Si0.5Ge0.5(100)-(2×1), with one H on each dimer atom, etch step (*Ge)(*Si)(*SiH)GeF + HF(g) + H2O(g) → (*Ge)(*SiH)GeF2 + *SiH + H2O(g) (HF breaking the Ge-Si back bond, with H2O as the proton's relay), at the Ge that starts bonded to F at 1.77, Si at 2.40, Si at 2.47 and Ge at 2.44 Å, whose 2.40 Å bond breaks, 1.22 nm² cell by r2SCAN+rVV10 (remark: one random arrangement of the alloy) → lower bound on the transition state's imaginary frequency 795 cm-1
(101)-oriented alpha-cristobalite SiO<sub>2</sub> with a silanol number of 4.9 OH/nm2 (all single silanols), reaction O-Hf(OiPr)3* → O-HfH(OiPr)2* + Me2C=O (β-hydride elimination; following O-H* + Hf(OiPr)4 → O-Hf(OiPr)3* + iPrOH; the grafted Hf is bonded to one O and one OH of the surface), 1.63 nm² cell by r2SCAN+rVV10 (remark: so low a frequency is only rough) → lower bound on the transition state's imaginary frequency 64 cm-1